Calculated properties

According to r²SCAN, BiSnIn5 (P4/mmm, No. 123) has a closest In–In contact distance of 3.18 angstrom, a closest In–Sn contact distance of 3.18 angstrom and a closest In–Bi contact distance of 3.25 angstrom.
At the r²SCAN level, Sn4CuV (P4/mcc, No. 124) shows a DOS at the Fermi level (SOC included) of 0.52 per eV per atom.
According to r²SCAN, Pd2IrZr3 (Cmmm, No. 65) has an E_f of -0.72 eV atom⁻¹.
According to r²SCAN, Sc6PN2S3 (C2/m, No. 12) has a reflectance trough wavelength of 560 nm and a reflectivity at the dip wavelength of 20 %.
According to r²SCAN+rVV10, C5H10 (P2_1/c, No. 14) has a C11 of 16.4 GPa, a C12 of 8.2 GPa, a C13 of 4.8 GPa, a C22 of 17.0 GPa, a C23 of 3.8 GPa and a C33 of 21.7 GPa.
According to r²SCAN+rVV10, C2H13NO12Se2U (P-1) has a Se 4p electron count per atom (filled states) of 1.4 and a centroid of the occupied Se 4p PDOS (E_VBM = 0) of -5.20 eV.
According to r²SCAN, CmAsO4 (I4_1/a, No. 88) has a Cm 6d electron count per atom (filled states) of 1.1, a centre of the filled Cm 6d band with respect to the valence band maximum of -3.47 eV, a Cm 5f electron count per atom (filled states) of 7.1, a centre of the filled Cm 5f band with respect to the valence band maximum of -0.52 eV, an As 4s electron count per atom (filled states) of 0.6 and a centroid of the occupied As 4s PDOS (E_VBM = 0) of -8.63 eV.
According to r²SCAN, AlHfRh2 (I4/mmm, No. 139) has a ⟨ε2^inter⟩ (800–2500 nm) of 15.
At the r²SCAN level, Ag2Cu2Pd5 (P-1, No. 2) shows an average atomic basin volume of palladium from Bader analysis of 15.7 Å^3, an average atomic basin volume of copper from Bader analysis of 11.8 Å^3 and an average atomic basin volume of silver from Bader analysis of 15.2 Å^3.
According to r²SCAN, Au2Pd7Mn2 (Imm2, No. 44) has a Mn-site Vzz of -1.20 ×10²¹ V/m², an EFG asymmetry (Mn) of 0.33, an unsigned quadrupole coupling constant (QCC) of Mn of 9.60 MHz and a max. NQR freq. (Mn) of 2.82 MHz.
At the r²SCAN level, CuIn2 (Fm-3m) shows a calculated band gap Eg of 0.00 eV.
According to r²SCAN+rVV10, TlCs3Se3 (C2/m, No. 12) has a Tl-site Vzz of 23.4 ×10²¹ V/m² and an EFG asymmetry (Tl) of 0.60.